r²SCAN + transition-state theory run on (2H)_O in low-density a-InGaZnO4 (density 5.24 g/cm³), avg. over sites (remark: a learned potential made the glass; not checked against measurements) finished: log₁₀(k/s⁻¹), 2 M–H → M–H + hydroxyl via the lowest barrier, charge state 0, 100 °C = -6.8, log₁₀(k/s⁻¹), 2 M–H → M–H + hydroxyl via the lowest barrier, charge state 0, 250 °C = -1.1, log₁₀(k/s⁻¹), 2 M–H → M–H + hydroxyl via the lowest barrier, charge state 0, 400 °C = 2.2
DD-PBE0 + transition-state theory with r²SCAN prefactors run on H2_i molecule in a-In-Ga-Zn-O at an In:Ga:Zn atomic ratio of 2:2:1, averaged over sites bordering voids (remark: a learned potential made the glass; not checked against measurements) finished: log10 of the per-second rate of H2 relocation over the lowest barrier, 0 charge state, 100 °C = 2.6, log10 of the per-second rate of H2 relocation over the lowest barrier, 0 charge state, 250 °C = 5.5, log10 of the per-second rate of H2 relocation over the lowest barrier, 0 charge state, 400 °C = 7.0
HSE06 (relaxed in HSE06) + transition-state theory with r²SCAN prefactors run on O vacancy occupied by two H in amorphous Ga-Zn oxide with Ga:Zn = 5:1, avg. over sites (remark: a learned potential made the glass; not checked against measurements) finished: log10(Γ/s⁻¹) of the minimum-barrier 2 H(metal) → H2 transition, q = 0, T = 100 °C = -6.0, log10(Γ/s⁻¹) of the minimum-barrier 2 H(metal) → H2 transition, q = 0, T = 250 °C = -0.6, log10(Γ/s⁻¹) of the minimum-barrier 2 H(metal) → H2 transition, q = 0, T = 400 °C = 2.5
r²SCAN + transition-state theory run on O-vacancy defect in an a-In-Ga-O film composition of In:Ga = 3:1 (atomic), avg. over sites (remark: a learned potential made the glass; not checked against measurements) finished: log10(rate/s⁻¹) at T = 100 °C, vacancy migration by the lowest-barrier single hop, charge +2 = 6.3, log10(rate/s⁻¹) at T = 250 °C, vacancy migration by the lowest-barrier single hop, charge +2 = 8.2, log10(rate/s⁻¹) at T = 400 °C, vacancy migration by the lowest-barrier single hop, charge +2 = 9.2
DD-PBE0 + transition-state theory with r²SCAN prefactors run on one H substituting for O in amorphous In-Ga-Zn oxide (In:Ga:Zn = 4:2:3), avg. over sites (remark: a learned potential made the glass; not checked against measurements; in r2SCAN it would probably ionise first at some sites) finished: log10 hopping rate [s⁻¹], metal-bound H to OH, lowest-E_a hop, charge state +1, 100 °C = -2.0, log10 hopping rate [s⁻¹], metal-bound H to OH, lowest-E_a hop, charge state +1, 250 °C = 2.3, log10 hopping rate [s⁻¹], metal-bound H to OH, lowest-E_a hop, charge state +1, 400 °C = 4.8
HSE06 + transition-state theory with r²SCAN prefactors run on two H sitting in one O vacancy of amorphous In-Ga-Zn oxide having In:Ga:Zn = 1:3:6, avg. over sites (remark: a learned potential made the glass; not checked against measurements) finished: log₁₀(k/s⁻¹), 2 M–H → M–H + hydroxyl via the lowest barrier, charge state 0, 100 °C = -1.7, log₁₀(k/s⁻¹), 2 M–H → M–H + hydroxyl via the lowest barrier, charge state 0, 250 °C = 2.5, log₁₀(k/s⁻¹), 2 M–H → M–H + hydroxyl via the lowest barrier, charge state 0, 400 °C = 4.9
HISS + transition-state theory with r²SCAN prefactors run on interstitial H in amorphous In-Ga oxide (In:Ga = 1:5), mean over sites (remark: a learned potential made the glass; not checked against measurements) finished: log10 proton-transfer rate constant (s⁻¹) at 100 °C, O–H···O → O···H–O, lowest-barrier hop, q = +1 = 1.9, log10 proton-transfer rate constant (s⁻¹) at 250 °C, O–H···O → O···H–O, lowest-barrier hop, q = +1 = 5.1, log10 proton-transfer rate constant (s⁻¹) at 400 °C, O–H···O → O···H–O, lowest-barrier hop, q = +1 = 6.8
HSE06 + transition-state theory with r²SCAN prefactors run on V_O in a-In2O3, avg. over sites (remark: a learned potential made the glass; not checked against measurements) finished: log10(rate/s⁻¹) at T = 100 °C, vacancy migration by the lowest-barrier single hop, charge +2 = 4.5, log10(rate/s⁻¹) at T = 250 °C, vacancy migration by the lowest-barrier single hop, charge +2 = 6.8, log10(rate/s⁻¹) at T = 400 °C, vacancy migration by the lowest-barrier single hop, charge +2 = 8.1
HSE06 (relaxed in HSE06) + transition-state theory with r²SCAN prefactors run on an interstitial H2 molecule in amorphous In-Zn oxide (In:Zn = 5:1), mean over sites beside voids (remark: a learned potential made the glass; not checked against measurements) finished: log10 of the lowest-barrier hop rate per second, H2 → H on metal + hydroxyl, charge 0, 100 °C = 4.1, log10 of the lowest-barrier hop rate per second, H2 → H on metal + hydroxyl, charge 0, 250 °C = 6.5, log10 of the lowest-barrier hop rate per second, H2 → H on metal + hydroxyl, charge 0, 400 °C = 7.8
r²SCAN + transition-state theory run on amorphous indium gallium oxide (In:Ga = 1:2 in atomic ratio) with interstitial hydrogen, avg. over sites (remark: a learned potential made the glass; not checked against measurements) finished: log10 proton-transfer rate constant (s⁻¹) at 100 °C, O–H···O → O···H–O, lowest-barrier hop, q = +1 = 4.3, log10 proton-transfer rate constant (s⁻¹) at 250 °C, O–H···O → O···H–O, lowest-barrier hop, q = +1 = 6.4, log10 proton-transfer rate constant (s⁻¹) at 400 °C, O–H···O → O···H–O, lowest-barrier hop, q = +1 = 7.9
HISS + transition-state theory with r²SCAN prefactors run on O-vacancy defect in an a-Ga-Zn-O film composition of Ga:Zn = 1:5 (atomic), avg. over sites (remark: a learned potential made the glass; not checked against measurements) finished: log10(rate/s⁻¹) at T = 100 °C, vacancy migration by the lowest-barrier single hop, charge +2 = 1.3, log10(rate/s⁻¹) at T = 250 °C, vacancy migration by the lowest-barrier single hop, charge +2 = 4.7, log10(rate/s⁻¹) at T = 400 °C, vacancy migration by the lowest-barrier single hop, charge +2 = 6.5
HISS + transition-state theory with r²SCAN prefactors run on an O vacancy holding two H in amorphous In-Ga oxide (In:Ga = 1:1), mean over sites (remark: a learned potential made the glass; not checked against measurements) finished: base-10 logarithm of the transition-state-theory rate (per second) of the lowest-barrier H hop between metal neighbors, q = 0, 100 °C = -5.3, base-10 logarithm of the transition-state-theory rate (per second) of the lowest-barrier H hop between metal neighbors, q = 0, 250 °C = 0.0, base-10 logarithm of the transition-state-theory rate (per second) of the lowest-barrier H hop between metal neighbors, q = 0, 400 °C = 2.9
HSE06 + transition-state theory with r²SCAN prefactors run on one H substituting for O in amorphous In-Ga-Zn oxide (In:Ga:Zn = 3:2:1), avg. over sites (remark: a learned potential made the glass; not checked against measurements; in r2SCAN it would probably ionise first at some sites) finished: base-10 logarithm of the transition-state-theory rate (per second) of the lowest-barrier H hop between metal neighbors, q = +1, 100 °C = -8.2, base-10 logarithm of the transition-state-theory rate (per second) of the lowest-barrier H hop between metal neighbors, q = +1, 250 °C = -2.1, base-10 logarithm of the transition-state-theory rate (per second) of the lowest-barrier H hop between metal neighbors, q = +1, 400 °C = 1.0
DD-PBE0 + transition-state theory with r²SCAN prefactors run on molecular H2 interstitial defect in amorphous GaZnO (Ga/Zn = 1/2), averaged over sites bordering voids (remark: a learned potential made the glass; not checked against measurements) finished: log10 of the per-second rate of H2 relocation over the lowest barrier, 0 charge state, 100 °C = 0.2, log10 of the per-second rate of H2 relocation over the lowest barrier, 0 charge state, 250 °C = 3.6, log10 of the per-second rate of H2 relocation over the lowest barrier, 0 charge state, 400 °C = 5.5
r²SCAN + transition-state theory run on an O vacancy in amorphous In-Zn oxide (In:Zn = 1:3), mean over sites (remark: a learned potential made the glass; not checked against measurements) finished: log10(rate/s⁻¹) at T = 100 °C, vacancy migration by the lowest-barrier single hop, charge +2 = 5.7, log10(rate/s⁻¹) at T = 250 °C, vacancy migration by the lowest-barrier single hop, charge +2 = 7.8, log10(rate/s⁻¹) at T = 400 °C, vacancy migration by the lowest-barrier single hop, charge +2 = 9.0
r²SCAN + transition-state theory run on H2_i molecule in a-In-Ga-Zn-O at an In:Ga:Zn atomic ratio of 3:1:1, averaged over sites bordering voids (remark: a learned potential made the glass; not checked against measurements) finished: log10 of the per-second rate of H2 relocation over the lowest barrier, 0 charge state, 100 °C = -3.3, log10 of the per-second rate of H2 relocation over the lowest barrier, 0 charge state, 250 °C = 1.1, log10 of the per-second rate of H2 relocation over the lowest barrier, 0 charge state, 400 °C = 3.6
r²SCAN + transition-state theory run on interstitial H in amorphous In-Ga-Zn-O with an In:Ga:Zn atomic ratio of 1:1:4, avg. over sites (remark: a learned potential made the glass; not checked against measurements; in r2SCAN it would probably ionise first at some sites) finished: base-10 logarithm of the transition-state-theory rate (per second) of the lowest-barrier H hop between metal neighbors, q = -1, 100 °C = 3.8, base-10 logarithm of the transition-state-theory rate (per second) of the lowest-barrier H hop between metal neighbors, q = -1, 250 °C = 6.4, base-10 logarithm of the transition-state-theory rate (per second) of the lowest-barrier H hop between metal neighbors, q = -1, 400 °C = 7.9
HSE06 + transition-state theory with r²SCAN prefactors run on interstitial H in non-crystalline Ga2O3, avg. over sites (remark: a learned potential made the glass; not checked against measurements; in r2SCAN it would probably ionise first at some sites) finished: base-10 logarithm of the transition-state-theory rate (per second) of the lowest-barrier H hop between metal neighbors, q = -1, 100 °C = 1.3, base-10 logarithm of the transition-state-theory rate (per second) of the lowest-barrier H hop between metal neighbors, q = -1, 250 °C = 4.7, base-10 logarithm of the transition-state-theory rate (per second) of the lowest-barrier H hop between metal neighbors, q = -1, 400 °C = 6.6
HSE06 (relaxed in HSE06) + transition-state theory with r²SCAN prefactors run on two H sitting in one O vacancy of amorphous In-Ga-Zn oxide having In:Ga:Zn = 1:3:2, avg. over sites (remark: a learned potential made the glass; not checked against measurements) finished: log10(Γ/s⁻¹) of the minimum-barrier 2 H(metal) → H2 transition, q = 0, T = 100 °C = -4.4, log10(Γ/s⁻¹) of the minimum-barrier 2 H(metal) → H2 transition, q = 0, T = 250 °C = 0.8, log10(Γ/s⁻¹) of the minimum-barrier 2 H(metal) → H2 transition, q = 0, T = 400 °C = 3.7
HSE06 (relaxed in HSE06) + transition-state theory with r²SCAN prefactors run on H2_i molecule in a-In-Ga-Zn-O at an In:Ga:Zn atomic ratio of 10:1:1, averaged over sites bordering voids (remark: a learned potential made the glass; not checked against measurements) finished: log10 of the lowest-barrier hop rate per second, H2 → H on metal + hydroxyl, charge 0, 100 °C = 7.2, log10 of the lowest-barrier hop rate per second, H2 → H on metal + hydroxyl, charge 0, 250 °C = 8.6, log10 of the lowest-barrier hop rate per second, H2 → H on metal + hydroxyl, charge 0, 400 °C = 9.3
HISS + transition-state theory with r²SCAN prefactors run on one H substituting for O in amorphous In-Ga-Zn oxide (In:Ga:Zn = 4:1:1), avg. over sites (remark: a learned potential made the glass; not checked against measurements; in r2SCAN it would probably ionise first at some sites) finished: log10 hopping rate [s⁻¹], metal-bound H to OH, lowest-E_a hop, charge state +1, 100 °C = -5.3, log10 hopping rate [s⁻¹], metal-bound H to OH, lowest-E_a hop, charge state +1, 250 °C = -0.1, log10 hopping rate [s⁻¹], metal-bound H to OH, lowest-E_a hop, charge state +1, 400 °C = 2.9
r²SCAN + transition-state theory run on one H substituting for O in amorphous In-Ga-Zn oxide (In:Ga:Zn = 5:1:3), avg. over sites (remark: a learned potential made the glass; not checked against measurements; in r2SCAN it would probably ionise first at some sites) finished: base-10 logarithm of the transition-state-theory rate (per second) of the lowest-barrier H hop between metal neighbors, q = +1, 100 °C = -10.6, base-10 logarithm of the transition-state-theory rate (per second) of the lowest-barrier H hop between metal neighbors, q = +1, 250 °C = -3.8, base-10 logarithm of the transition-state-theory rate (per second) of the lowest-barrier H hop between metal neighbors, q = +1, 400 °C = 0.1
DD-PBE0 + transition-state theory with r²SCAN prefactors run on O-vacancy defect in an a-In-Zn-O film composition of In:Zn = 1:2 (atomic), avg. over sites (remark: a learned potential made the glass; not checked against measurements; only 11 of 28 sites gave a value; in r2SCAN it would probably ionise first at most sites; a larger cell would probably lower r2SCAN's barrier at most sites) finished: log10(rate/s⁻¹) at T = 100 °C, vacancy migration by the lowest-barrier single hop, charge 0 = -10.5, log10(rate/s⁻¹) at T = 250 °C, vacancy migration by the lowest-barrier single hop, charge 0 = -3.5, log10(rate/s⁻¹) at T = 400 °C, vacancy migration by the lowest-barrier single hop, charge 0 = 0.4
r²SCAN + transition-state theory run on two H sitting in one O vacancy of amorphous In-Ga-Zn oxide having In:Ga:Zn = 1:2:1, avg. over sites (remark: a learned potential made the glass; not checked against measurements) finished: base-10 logarithm of the transition-state-theory rate (per second) of the lowest-barrier H hop between metal neighbors, q = 0, 100 °C = 4.4, base-10 logarithm of the transition-state-theory rate (per second) of the lowest-barrier H hop between metal neighbors, q = 0, 250 °C = 6.8, base-10 logarithm of the transition-state-theory rate (per second) of the lowest-barrier H hop between metal neighbors, q = 0, 400 °C = 8.1
DD-PBE0 + transition-state theory with r²SCAN prefactors run on two H sitting in one O vacancy of amorphous In-Ga-Zn oxide having In:Ga:Zn = 2:1:2, avg. over sites (remark: a learned potential made the glass; not checked against measurements; a larger cell would probably lower r2SCAN's barrier at some sites) finished: log10(Γ/s⁻¹) of the minimum-barrier 2 H(metal) → H2 transition, q = 0, T = 100 °C = -7.7, log10(Γ/s⁻¹) of the minimum-barrier 2 H(metal) → H2 transition, q = 0, T = 250 °C = -1.6, log10(Γ/s⁻¹) of the minimum-barrier 2 H(metal) → H2 transition, q = 0, T = 400 °C = 1.7
HSE06 (relaxed in HSE06) + transition-state theory with r²SCAN prefactors run on O-vacancy defect in an a-Ga-Zn-O film composition of Ga:Zn = 2:1 (atomic), avg. over sites (remark: a learned potential made the glass; not checked against measurements; in r2SCAN it would probably ionise first at most sites; a larger cell would probably lower r2SCAN's barrier at some sites) finished: log10(rate/s⁻¹) at T = 100 °C, vacancy migration by the lowest-barrier single hop, charge 0 = -10.6, log10(rate/s⁻¹) at T = 250 °C, vacancy migration by the lowest-barrier single hop, charge 0 = -3.6, log10(rate/s⁻¹) at T = 400 °C, vacancy migration by the lowest-barrier single hop, charge 0 = 0.3
HISS + transition-state theory with r²SCAN prefactors run on H2_i molecule in a-In-Ga-Zn-O at an In:Ga:Zn atomic ratio of 5:1:6, averaged over sites bordering voids (remark: a learned potential made the glass; not checked against measurements) finished: log10 of the per-second rate of H2 relocation over the lowest barrier, 0 charge state, 100 °C = -1.6, log10 of the per-second rate of H2 relocation over the lowest barrier, 0 charge state, 250 °C = 2.5, log10 of the per-second rate of H2 relocation over the lowest barrier, 0 charge state, 400 °C = 4.7
HSE06 + transition-state theory with r²SCAN prefactors run on an interstitial H2 molecule in amorphous In-Zn oxide (In:Zn = 2:1), mean over sites beside voids (remark: a learned potential made the glass; not checked against measurements; only 4 of 8 sites gave a value) finished: log10 of the lowest-barrier hop rate per second, H2 → H on metal + hydroxyl, charge 0, 100 °C = 5.7, log10 of the lowest-barrier hop rate per second, H2 → H on metal + hydroxyl, charge 0, 250 °C = 7.5, log10 of the lowest-barrier hop rate per second, H2 → H on metal + hydroxyl, charge 0, 400 °C = 8.5
HSE06 (relaxed in HSE06) + transition-state theory with r²SCAN prefactors run on an O vacancy in amorphous In-Ga-Zn oxide (In:Ga:Zn = 1:4:1), mean over sites (remark: a learned potential made the glass; not checked against measurements) finished: log10(rate/s⁻¹) at T = 100 °C, vacancy migration by the lowest-barrier single hop, charge +2 = 3.3, log10(rate/s⁻¹) at T = 250 °C, vacancy migration by the lowest-barrier single hop, charge +2 = 6.1, log10(rate/s⁻¹) at T = 400 °C, vacancy migration by the lowest-barrier single hop, charge +2 = 7.8
HSE06 (relaxed in HSE06) + transition-state theory with r²SCAN prefactors run on interstitial H in amorphous In-Ga-Zn oxide (In:Ga:Zn = 2:1:3), mean over sites (remark: a learned potential made the glass; not checked against measurements; in r2SCAN it would probably ionise first at some sites) finished: base-10 logarithm of the transition-state-theory rate (per second) of the lowest-barrier H hop between metal neighbors, q = -1, 100 °C = 3.0, base-10 logarithm of the transition-state-theory rate (per second) of the lowest-barrier H hop between metal neighbors, q = -1, 250 °C = 6.0, base-10 logarithm of the transition-state-theory rate (per second) of the lowest-barrier H hop between metal neighbors, q = -1, 400 °C = 7.6